[DFT-r2SCAN] NaAcGeS4 (space group No. 4): enthalpy of formation = -1.45 eV atom⁻¹
[DFT-r2SCAN] KFeSeS (space group No. 12): enthalpy of formation = -0.97 eV atom⁻¹
[DFT-HSE06] GaAlGeO5 (space group C2/c): enthalpy of formation = -2.19 eV atom⁻¹
[r2SCAN+rVV10] SrMgH4 (space group No. 36): enthalpy of formation = -0.51 eV atom⁻¹
[DFT-r2SCAN] Ca2Bi5Sb (space group No. 123): enthalpy of formation = -0.39 eV atom⁻¹
[r2SCAN+rVV10] KCu3Se2 (space group No. 164): enthalpy of formation = -0.46 eV atom⁻¹
[r2SCAN+rVV10] Cr2Se2IBr (space group No. 40): enthalpy of formation = -0.82 eV atom⁻¹
[r2SCAN+rVV10] Na4Tl15Te20 (space group No. 5): enthalpy of formation = -0.33 eV atom⁻¹